First-principles data

With r2SCAN with independent particles and HSE06's gap, we obtain for Al4 C4 Mg3 S1 [P6₃/mmc, hexagonal] (gap: HSE06, wavelength: 633, thickness: 500) a difference in optical absorption threshold between polarizations of 0.01 eV, an optical absorption coefficient α at 633 nm of 0.00 per μm, a maximum theoretical power conversion efficiency (PCE) of a solar absorber layer 500 nm thick of 0.1 % and an ε∞ (IPA) of 6.53.

Calculations on Bi1 Ca1 Fe1 O6 Ti1 [R3, rhombohedral] with r2SCAN+U yield a maximum on-site magnetic moment of 3.96 Bohr magnetons, a spontaneous magnetization of 0.00 T and an energy by which FM order is favored over the best competing order of -10 meV per magnetic atom.

Calculations on TaVTc2 [Fm-3m] with r²SCAN yield a magnetic moment of 0.00 Bohr magnetons per atom.

Calculations on O3 Ti1 V1 [R32, rhombohedral] with r2SCAN+U yield a calculated direct band gap of 0.98 eV.

Calculations on Cs2 Hg1 Sn1 Te4 [I4̄2m, tetragonal] with G0W0 with spin-orbit coupling yield a calculated bandgap energy of 1.49 eV.

Calculations on Mg2 N1 Sn1 [P6₃/mmc, hexagonal] with r²SCAN yield a calculated bandgap energy of 0.00 eV.

With r²SCAN, we obtain for Ag1 La1 O6 Te1 Zn1 [P2₁, monoclinic] an average volume per atom of 12.4 Å³ per atom.

With r²SCAN, we obtain for Ge3 O8 Si1 [Immm, orthorhombic] a mass per unit volume of 5.80 g/cm3, an E_compound − E_competing phases of 53 meV/atom and an energy of cohesion of 5.32 eV atom⁻¹.